Compound; Case; Theory; Remark; Result
low quartz (SiO2); complex formed by a sulfur-on-oxygen substitution and a phosphorus-on-silicon substitution, charge 0, spin 1/2, about C1 symmetry, nucleus: Si with 4 O at 1.61 to 1.63 Å, 3.09 Å from the atom with the most spin; DFT-HSE06; "this charge is never the stable one; the isotropic part lacks core polarization"; "²⁹Si A-tensor principal component of least magnitude -15.7 MHz; median-magnitude eigenvalue of A(²⁹Si) -15.8 MHz; largest-magnitude principal component of A(²⁹Si) -18.8 MHz"
clean monoclinic HfO2(-111) surface; "band of the symmetric Hf-F stretch of F bonded to two Hf (mixed with the Hf-F stretch of F bonded to Hf and Mo; one mode per cell) at the reacting site after the step MoF6 → MoF5* + F*, 1.3 nm² surface cell"; r²SCAN+rVV10; "other bonds also changed, which the equation doesn't show; the product may have lower forms"; "bond length averaged over the stretching bonds 2.122 Å; Cartesian force constant of the bonded pair projected onto the bond axis 5.2 eV/Å²"